First-principles data

When cubic BaSrSi in F-43m is calculated with vdW-DF2, the bulk modulus is 24 GPa.

When tetragonal PoAlGaO4 in I-4m2 is calculated with r2SCAN+D4, the computed bandgap energy is 1.42 eV.